Simulation summary

According to HSE06@PBE, monoclinic aluminum indium gallium arsenide (AlIn2Ga3As6) (Cm) has a theoretical band-gap energy of 0.8 eV.

At the HSE06@PBE level, Mg2Sb2O7 (C2/m) shows a theoretical band-gap energy of 4.1 eV.

According to revTPSS, trigonal TaMoCN (P3m1) has a theoretical band-gap energy of 0.0 eV.

According to r2SCAN+rVV10, tetragonal KNa2SbBr6 (P4/m) has a theoretical band-gap energy of 0.9 eV.

According to HSE06@PBE, tetragonal AlPO4 (I-4) (under biaxial strain of +1% in the (001) plane) has a theoretical band-gap energy of 7.6 eV. Experiment gives unstrained AlPO4 (phase not stated) an optical gap of 8.1 eV.

At the GGA-PBEsol level, tetragonal lead titanium ruthenium oxide (Pb2TiRuO6) (I4/m) (ε_[001] = -1.6%, uniaxial) shows a theoretical band-gap energy of 0.0 eV.

According to TPSS, tetragonal GeBiSbS4 (I-4m2) has a theoretical band-gap energy of 0.0 eV.

At the HSE06@PBE level, rhombohedral lithium bismuth oxide (LiBiO3) (R-3) (constrained to the LiNbO3 lattice) shows a theoretical band-gap energy of 3.0 eV. As measured, unstrained LiBiO3 (Pccn) has an optical gap of 1.8 eV (diffuse reflectance).